Simulation summary

* Pt4Ni3Sn in I4/mmm, spins alternating (110) planes: optPBE-vdW (remark: doubtful: it includes the strain energy of another functional's geometry) ΔE relative to the ferromagnetic (FM) start 17.71 meV per Ni atom
* orthorhombic MoFeIr<sub>2</sub> intermetallic in Pmmm, #47: DFT-PBEsol (remark: not the ground state) computed band gap 0.00 eV
* tetragonal ordered Hf<sub>0.25</sub>Zr<sub>0.75</sub>O<sub>2</sub> in P-4m2, #115: MACE-MPA-0+D3(BJ) (machine-learned potential) mean atomic volume 11.4 Å^3/atom
* HfAlNbN3 in P-3m1, P-3m1 order with 33% unlike pairs: PET-OMAD-S (machine-learned potential) formation energy from the elements -1.40 eV per atom
* cubic TaSTe in F-43m, #216, in the HfSTe lattice: DFT-HSE06 computed band gap 0.00 eV
* rhombohedral Hg<sub>2</sub>Mg<sub>5</sub>S<sub>4</sub>Se<sub>3</sub> in R3m, #160: DFT-r2SCAN mean atomic volume 25.1 Å^3/atom
* monoclinic Y<sub>6</sub>N<sub>5</sub>F in C2/m, #12, (001) in-plane biaxial strain of +1%: PET-MAD-S 1.6 (machine-learned potential) strain energy E<sub>s</sub> 3.112 meV/atom, ⟨σ<sub>∥</sub>⟩ (tension positive) 3.205 GPa
* monoclinic ordered Rb<sub>1.5</sub>K<sub>0.5</sub>CuSb in Pm, #6, uniaxial strain ∥ [100]: -3.6%, transverse dimensions constant: DD-RSH-CAM computed direct gap E<sub>g</sub>,dir 2.151 eV